Computed values

B3LYP-D4/C-PCM with no outer waters predicts that [Fe(C4H5NO2)(OH)(H2O)4]²⁺ in aqueous solution (octahedral, sextet, ligand bound by 1 carbonyl O, protonated at amide N; ligand, in any protonation state: succinimidate) has a bond length from Fe to the ligand's carbonyl O of 2.053 Å, a bond length from Fe to hydroxide of 1.839 Å, a shortest bond length from Fe to water of 2.086 Å and a longest bond length from Fe to water of 2.141 Å.